Simulation summary

Q: What does r2SCAN+SOC give for MgRu₄Ti₅Zr₂ (Imma) (distant dopant pair) (remark: doubtful: it includes the strain energy of another functional's geometry)?
A: The E_int of the pair (< 0 for attraction) is 0.110 eV.

Task: estimate the r2SCAN50 result for Ag₂As₂Rb₄S₇Se (P1) (mid pair) (remark: doubtful: it includes the strain energy of another functional's geometry).
Answer: E_int of the pair (< 0 for attraction) -0.002 eV

Task: estimate the r2SCAN+D3(BJ) result for BiMg₃O₁₅Ti₅ (P1) (mid pair) (remark: doubtful: it includes the strain energy of another functional's geometry).
Answer: E_int of the pair (< 0 for attraction) -0.323 eV

Q: What does hybrid DFT (HSE06) give for Ir₆MoTa₅ (Cm) (close dopant pair) (remark: doubtful: it includes the strain energy of another functional's geometry)?
A: The E_int of the pair (< 0 for attraction) is 0.171 eV.

Q: What does r2SCAN+rVV10 give for Pt₇S₈Sb (P1) (mid pair)?
A: The E_int of the pair (< 0 for attraction) is 0.551 eV.

Q: What does MACE-MPA-0 (machine-learned potential) give for N₁₁OSc₆Y₆ (P1) (distant dopant pair) (remark: doubtful: the cells may differ in a second way, such as a distortion that only some of them made, so their differences needn't come from the stated change)?
A: The E_int of the pair (< 0 for attraction) is 0.037 eV.

Task: estimate the HISS result for Ba7Tl12Zn2S14 (P1) (far pair) (remark: doubtful: it includes the strain energy of another functional's geometry).
Answer: E_int of the pair (< 0 for attraction) -0.631 eV

Task: estimate the r2SCAN+SOC result for Ag₄IrPt₁₁ (Amm2) (close dopant pair) (remark: doubtful: it includes the strain energy of another functional's geometry).
Answer: E_int of the pair (< 0 for attraction) -0.080 eV

Task: estimate the WC result for N₈ReSi₅ (P1) (distant dopant pair) (remark: doubtful: it includes the strain energy of another functional's geometry).
Answer: E_int of the pair (< 0 for attraction) 0.331 eV

Task: estimate the DFT (r2SCAN) result for PdW15 (Cmmm) (middle pair) (remark: doubtful).
Answer: E_int of the pair (< 0 for attraction) -0.106 eV

Task: estimate the optPBE-vdW result for Ir₁₀La₆Pd₂Sb₉Sc₃ (P2) (distant dopant pair) (remark: doubtful: it includes the strain energy of another functional's geometry).
Answer: E_int of the pair (< 0 for attraction) 0.273 eV

Q: What does r2SCAN+D3(BJ) give for Ta3W3S6SbTe5 (P31m) (close pair) (remark: doubtful: the cells may differ in a second way, such as a distortion that only some of them made, so their differences needn't come from the stated change)?
A: The E_int of the pair (< 0 for attraction) is -0.427 eV.